{"compound": "tetragonal CaMgIn5", "space_group": "#123", "method": "r2SCAN meta-GGA", "interband part of Im ε(ω) at a photon energy of 0.5 eV": 162, "interband part of Im ε(ω) at a photon energy of 0.75 eV": 86, "interband part of Im ε(ω) at a photon energy of 1 eV": 52, "interband part of Im ε(ω) at a photon energy of 1.25 eV": 31, "interband part of Im ε(ω) at a photon energy of 1.5 eV": 23, "interband part of Im ε(ω) at a photon energy of 2 eV": 14}
{"compound": "cubic Sr4Fe3InO12", "space_group": "#229", "method": "r²SCAN+U", "interband part of Im ε(ω) at a photon energy of 0.5 eV": 12, "interband part of Im ε(ω) at a photon energy of 0.75 eV": 4.0, "interband part of Im ε(ω) at a photon energy of 1 eV": 3.0, "interband part of Im ε(ω) at a photon energy of 1.25 eV": 3.6, "interband part of Im ε(ω) at a photon energy of 1.5 eV": 4.3, "interband part of Im ε(ω) at a photon energy of 2 eV": 2.7}
{"compound": "monoclinic Hf2TiC2", "space_group": "#12", "method": "r2SCAN meta-GGA", "interband part of Im ε(ω) at a photon energy of 3 eV": 11, "interband part of Im ε(ω) at a photon energy of 5 eV": 8.2}
{"compound": "tetragonal Ba2Bi", "space_group": "#139", "method": "r²SCAN+rVV10", "interband part of Im ε(ω) at a photon energy of 0.5 eV": 2.7, "interband part of Im ε(ω) at a photon energy of 0.75 eV": 5.2, "interband part of Im ε(ω) at a photon energy of 1 eV": 4.5, "interband part of Im ε(ω) at a photon energy of 1.25 eV": 4.6, "interband part of Im ε(ω) at a photon energy of 1.5 eV": 5.0, "interband part of Im ε(ω) at a photon energy of 2 eV": 9.5}
{"compound": "rhombohedral NiCu2P", "space_group": "#160", "method": "r2SCAN meta-GGA", "interband part of Im ε(ω) at a photon energy of 3 eV": 9.4, "interband part of Im ε(ω) at a photon energy of 5 eV": 7.4}
{"compound": "orthorhombic PuRuAsH2", "space_group": "#63", "method": "r2SCAN meta-GGA", "interband part of Im ε(ω) at a photon energy of 3 eV": 9.4, "interband part of Im ε(ω) at a photon energy of 5 eV": 10}
{"compound": "orthorhombic Ni2Pt2Cu", "space_group": "#71", "method": "r2SCAN meta-GGA", "interband part of Im ε(ω) at a photon energy of 3 eV": 12, "interband part of Im ε(ω) at a photon energy of 5 eV": 5.4}
{"compound": "YNi2Si", "space_group": "P63/mmc", "method": "r2SCAN meta-GGA", "interband part of Im ε(ω) at a photon energy of 3 eV": 7.8, "interband part of Im ε(ω) at a photon energy of 5 eV": 7.1}
{"compound": "ThScZn2Ga2", "space_group": "P-3m1", "method": "r2SCAN meta-GGA", "interband part of Im ε(ω) at a photon energy of 3 eV": 16, "interband part of Im ε(ω) at a photon energy of 5 eV": 11}
{"compound": "Yb2Ni12P7", "space_group": "P-6", "method": "r2SCAN meta-GGA", "interband part of Im ε(ω) at a photon energy of 3 eV": 9.4, "interband part of Im ε(ω) at a photon energy of 5 eV": 7.2}
{"compound": "Zr4CoAl", "space_group": "I422", "method": "r2SCAN meta-GGA", "interband part of Im ε(ω) at a photon energy of 0.5 eV": 131, "interband part of Im ε(ω) at a photon energy of 0.75 eV": 77, "interband part of Im ε(ω) at a photon energy of 1 eV": 48, "interband part of Im ε(ω) at a photon energy of 1.25 eV": 34, "interband part of Im ε(ω) at a photon energy of 1.5 eV": 26, "interband part of Im ε(ω) at a photon energy of 2 eV": 19}
{"compound": "CuAu3Zn2", "space_group": "Cmmm", "method": "r2SCAN meta-GGA", "interband part of Im ε(ω) at a photon energy of 0.5 eV": 45, "interband part of Im ε(ω) at a photon energy of 0.75 eV": 26, "interband part of Im ε(ω) at a photon energy of 1 eV": 8.7, "interband part of Im ε(ω) at a photon energy of 1.25 eV": 4.4, "interband part of Im ε(ω) at a photon energy of 1.5 eV": 2.7, "interband part of Im ε(ω) at a photon energy of 2 eV": 2.4}